{"formula": "gas-phase dissociation ZrCpCl3 → ZrCpCl2 + Cl", "xc": "ωB97M-V//ωB97X-D3(BJ)", "remark": "not checked against measurements", "bond strength (BDE, 0 K) [eV]": 4.70}
{"formula": "Al(acac) adsorbed on Ru(0001)", "case": "acac: acetylacetonate", "xc": "rev-vdW-DF2", "sum of net atomic Bader charges over the adsorbate [e]": 0.05, "adsorption-induced work function change at a coverage of one adsorbate per 1.02 nm² [eV]": -1.04, "wavenumber of the stiffest harmonic adsorbate mode [1/cm]": 3032}
{"formula": "InGaZnO4 in the amorphous phase", "case": "O atom (neighbours Ga at 1.85 Å (which has 4 O), Zn at 2.05 Å (4 O), In at 2.20 Å (5 O), Zn at 2.26 Å (4 O); 2.93 Å from the defect) at an O vacancy holding one H (charge +1; as H on metal; the missing O was bonded to 2 Ga and 1 Zn; nearest metals Ga at 1.9 Å, Zn at 2.4 Å, Ga at 2.9 Å, Ga at 3.0 Å and In at 3.5 Å)", "xc": "DFT (r2SCAN)", "remark": "such values missed their lab check; a learned potential made the glass", "¹⁷O NMR quadrupolar coupling parameter C_Q [MHz]": -1.55, "electric-field-gradient (EFG) asymmetry η": 0.23}
{"formula": "amorphous In-Ga-Zn oxide (In:Ga:Zn = 1:1:2)", "case": "Zn atom (bonded to 4 O; 3.11 Å from the defect) at interstitial H (charge +1; as a hydroxyl; nearest metals Zn at 2.2 Å, Zn at 2.5 Å, In at 2.6 Å, In at 2.8 Å and In at 2.8 Å)", "xc": "HSE06 on r²SCAN geometries", "remark": "such values missed their lab check; a learned potential made the glass", "C_Q (e²qQ/h) of ⁶⁷Zn [MHz]": 39.3}
{"formula": "gas-phase dissociation ZrCl3(StBu)⁻ → ZrCl3⁻ + StBu", "xc": "ωB97M-V//ωB97X-D3(BJ)", "remark": "not checked against measurements; a ground state's spin is unsure", "energy of dissociation at 0 K [eV]": 3.83}
{"formula": "diamond cubic silicon", "case": "complex of a substitutional Pt impurity and a substitutional As impurity, charge -1, spin 1, about C3v symmetry, nucleus: Si with 4 Si at 2.36 to 2.37 Å, 3.8 Å from the atom with the most spin, mean of 6 alike", "xc": "hybrid DFT (HSE06)", "remark": "the ground state is unsure; sensitive to the k-mesh", "local spin population from Voronoi analysis [electrons]": 0.047, "net s-electron spin within the atom's projector augmented-wave sphere [electrons]": 0.004, "p-projected spin magnetization within the atom's PAW sphere [electrons]": 0.008, "d contribution to the site's PAW-sphere spin magnetisation [electrons]": 0.004}
{"formula": "rutile GeO2", "sg": "P42/mnm", "case": "Zn on Ge's site", "xc": "hybrid DFT (HSE06)", "0–0 transition energy for electron capture starting from charge state -1 [eV]": 2.78, "reorganisation energy λ for electron capture by a centre of charge -1 [eV]": 0.69, "⟨ħω⟩ (e⁻ capture, initial q = -1) [meV]": 80, "S (Huang–Rhys, lower bound) for e⁻ capture at q = -1": 8.6, "classical ΔEb for nonradiative electron capture at charge -1 [eV]": 1.58, "peak photon energy emitted if electron capture by the -1 charge state is radiative [eV]": 2.09}
{"formula": "clean GaAs(111)B-2×2", "case": "reaction In(CH3)3(g) → In(CH3)2* + CH3* (dissociative adsorption) at two atoms of one trimer (bare As and bare As), 1.66 nm² cell", "xc": "HSE06-D3(BJ)//r²SCAN+rVV10", "remark": "not checked against measurements", "ΔE_ads before reaction (negative if bound) [eV]": -0.77, "ΔE_rxn from the separated reactants to the product, at the most favourable site found [eV]": -1.48}
{"formula": "cubic aluminum antimonide", "sg": "F-43m, #216", "case": "shear displacement of 1/6[11-2] across the (111) slip plane, glide set, εxx = εyy = +2% with z along the slip-plane normal", "xc": "DFT (r2SCAN)", "magnitude of the slip vector [Å]": 2.573}
{"formula": "gaseous SiMe3(OH)", "case": "name: hydroxytrimethylsilane", "xc": "binary-encounter-Bethe (BEB) theory on Hartree-Fock orbitals with an ωB97M-V threshold", "remark": "not checked against measurements", "Maxwell-averaged electron ionisation rate coefficient ⟨σv⟩ at Te = 2 eV [m³/s]": 1.9e-16, "Maxwell-averaged electron ionisation rate coefficient ⟨σv⟩ at Te = 3 eV [m³/s]": 1.8e-15, "Maxwell-averaged electron ionisation rate coefficient ⟨σv⟩ at Te = 5 eV [m³/s]": 1.4e-14, "Maxwell-averaged electron ionisation rate coefficient ⟨σv⟩ at Te = 10 eV [m³/s]": 8.4e-14}
{"formula": "H interstitial in amorphous In-Ga-Zn-O (In:Ga:Zn = 2:1:3)", "xc": "HISS", "remark": "a learned potential made the glass; not checked against measurements; some of its traps are shallow in r2SCAN, and may ionise in a larger cell", "inter-site SD of the energy change on going from the hydride to a hydroxyl beside two trapped electrons at net charge -1 [eV]": 0.50}
{"formula": "conversion of adsorbed TaF5 and adsorbed AlCl2 into adsorbed TaF4 and adsorbed AlCl2F on Al-terminated Al3Ta(110)", "xc": "r²SCAN+rVV10//rev-vdW-DF2", "remark": "the same calculation in rev-vdW-DF2 missed its lab check", "transition-state energy relative to the separately adsorbed reactants [eV]": 0.06}
{"formula": "gaseous AuCl(C2H4)", "case": "name: chloro(ethylene)gold", "xc": "PBE0-D3(BJ)//ωB97X-D3(BJ)", "remark": "not checked against measurements", "vertical ionization energy [eV]": 9.61, "adiabatic IP [eV]": 9.59, "vertical electron affinity [eV]": 0.12, "adiabatic electron affinity EA_ad [eV]": 0.87, "vertical photodetachment energy of the anion [eV]": 2.25}
{"formula": "*CH3N(CH)CHCH(O)N(CH3)CH3 → *CH3N(C)CHCH(O)N(CH3)CH3 + *H over Co(0001)", "xc": "rev-vdW-DF2", "transition-state C–H bond length for the bond being broken [Å]": 1.62, "ν‡ (magnitude of the imaginary frequency, fixed slab) [1/cm]": 767, "net Bader charge of the adsorbate at the transition state [e]": -1.13, "ZPE correction to Ea,fwd [eV]": -0.13}
{"formula": "clean (100)-oriented TiN surface", "case": "MoO2Br2 adsorbed on a full inhibitor layer of butanethiol (bound by BuSH → C4H9S* + ½ H2; 5.6 per nm²), supercell area of 1.78 nm²", "xc": "r²SCAN+rVV10", "remark": "not checked against measurements; the reference layer relaxed to a lower form", "energy change on adsorption of the intact molecule (negative if bound) [eV]": -0.41}
{"formula": "reaction Mo(CO)3(g) + e⁻ → Mo(CO)2⁻(g) + CO(g)", "xc": "B2GP-PLYP-D3(BJ)//ωB97X-D3(BJ)", "remark": "not checked against measurements", "0 K thermochemical limit for the reaction [eV]": 1.42}
{"formula": "orthorhombic nickel monosilicide", "sg": "Pnma, #62", "case": "fluorine trapped by the nickel vacancy, F coordinated by 2 Si, vacancy formation energy included, F from HF releasing H2, removed Ni referenced to elemental Ni", "xc": "RPBE on rescaled r²SCAN geometries", "remark": "not checked against measurements", "solution energy E_sol excluding zero-point energy [eV]": 3.74, "ZPE-corrected solution energy (ZPE from r2SCAN) [eV]": 3.68}
{"formula": "Si nitride Si-N bond cleavage by F⁻ (SiF3-NH2 cluster, water as solvent)", "case": "associative pathway, 3 additional explicit waters, etchant concentration 1 mol/L", "xc": "DLPNO-CCSD(T)/CBS//B3LYP-D4 plus ωB97M-V/SMD solvation", "remark": "this method missed its lab check; in ωB97M-V/SMD it lies below a neighboring minimum, so is no barrier from that side", "ΔG‡ of TS3 (step with 2 H transfers) with respect to the separated reactants at 25 °C [kJ mol⁻¹]": 16.8}
{"formula": "wurtzite Al0.75Sc0.25N in which Ti replaces 8.33% of the cations and C replaces 8.33% of the anions", "case": "zero stress, one Al32Sc12Ti4C4N44 special quasirandom structure (SQS)", "xc": "hybrid DFT (HSE06)", "remark": "the same calculation in r2SCAN+rVV10 missed its lab check", "thickness-mode electromechanical coupling coefficient kt² [%]": 19.6}
{"formula": "amorphous In-Ga-Zn oxide (In:Ga:Zn = 1:3:2)", "case": "O atom (bonded to 2 Ga and 1 Zn; 3.07 Å from the defect) at an O vacancy holding one H (charge -1; as H on metal; the missing O was bonded to 2 Ga and 1 Zn; nearest metals Zn at 1.9 Å, Ga at 2.0 Å, Ga at 2.7 Å, Ga at 3.2 Å and In at 3.4 Å)", "xc": "LAK on r²SCAN geometries", "remark": "such values missed their lab check; a learned potential made the glass; metals trap two of the electrons, and in HSE06 such forms are almost never as stable as charge +1", "¹⁷O NMR quadrupolar coupling parameter C_Q [MHz]": 4.43}
{"formula": "the gas-phase dissociative ionization e⁻ + GeCl2(NEt2) → GeCl2⁺ + NEt2 + 2 e⁻", "xc": "PBE0-D3(BJ)//ωB97X-D3(BJ)", "remark": "not checked against measurements", "0 K thermochemical limit for the reaction [eV]": 11.25}
{"formula": "HfZrO4", "sg": "Cmmm", "case": "interstitial As", "xc": "hybrid DFT (HSE06)", "dNN(As–O) at q = +5 [Å]": 1.77, "dNN(As–O) at q = -1 [Å]": 2.03, "dNN(As–Hf) at q = -3 [Å]": 2.57, "dNN(As–Hf) at q = -4 [Å]": 2.56, "dNN(As–Hf) at q = -5 [Å]": 2.52}
{"formula": "an adatom of Ru on free-standing monolayer 2H-MoTe2", "xc": "r²SCAN+rVV10", "remark": "the same atoms are lower as another defect; not checked against measurements", "binding energy of the free neutral atom to the sheet (positive if bound) [eV]": 2.71}
{"formula": "3R-molybdenum disulphide", "sg": "R3m, #160", "case": "Cl interstitial defect, μi = μi(pure element) for every species", "xc": "hybrid DFT (HSE06)", "remark": "a lower state may be missing; not checked against measurements", "E_form (EF at midgap) [eV]": 3.30, "preferred defect charge q with the electron chemical potential at mid-gap [e]": 1, "defect formation energy at the valence band maximum (q = +1) [eV]": 2.63, "defect formation energy at the valence band maximum (q = -1) [eV]": 4.01}